Nb2MnSi2 in P4/mbm
functional: HISS
remark: not the ground state
mean density of states in a window of roughly ±0.2 eV centred on EF: 0.296 states/eV per atom
spin polarization near the Fermi level: 61.81 %
maximum spin magnetic moment on a single atom: 4.077 μB

Sn2Ge4SeTe5 in Pm, neutral tellurium vacancy (site 5 of 5), 48-atom supercell, elemental reference states
functional: SCAN+rVV10
remark: doubtful: it includes the strain energy of another functional's geometry
formation enthalpy: 1.64 eV

FeAs4(001) surface in C2/m, 4.6 Å slab
functional: PBEsol+SOC
work function φ: 4.67 eV

Pb2Sn2S3Te in P-1, neutral tin vacancy, 32-atom supercell
functional: HSE12s
computed largest Eg near the Fermi energy: 0.404 eV
computed energy of the lowest unoccupied state relative to the highest occupied state: 0.170 eV